Calculated properties

Ru(10-11) bearing an acac adlayer, 1.59 nm² cell, acac: acetylacetonate | rev-vdW-DF2 | work function (0.6 per nm²): 4.61 eV | mean Bader charge per adsorbate (0.6 per nm²): -1.04 e | work function (1.3 per nm²): 4.17 eV | mean Bader charge per adsorbate (1.3 per nm²): -1.09 e | work function (1.9 per nm²): 3.84 eV | mean Bader charge per adsorbate (1.9 per nm²): -1.12 e
clean NiAl(110) surface after uptake of 1.1 O atoms/nm², 0.92 nm² cell | rev-vdW-DF2//r²SCAN+rVV10 (remark: r2SCAN+rVV10 missed its lab check on level shifts) | work function: 4.96 eV | change in work function from the unmodified surface: 0.07 eV
pseudomorphic Pt/Ag(100), 1 monolayer | r²SCAN+rVV10 | work function: 5.83 eV | shortest distance from the first layer to substrate Ag: 2.80 Å | Bader charge per atom of the first layer: -0.21 e | magnitude of the top layer's Hirshfeld spin moment per atom: 0.00 μB | top layer's d-band centre relative to the Fermi level: -1.51 eV
CH3-covered W(110), 1.14 nm² cell | rev-vdW-DF2 (remark: at best metastable in rev-vdW-DF2; a forced packing, past saturation) | work function (14.1 per nm²): 4.01 eV | mean Bader charge per adsorbate (14.1 per nm²): -0.46 e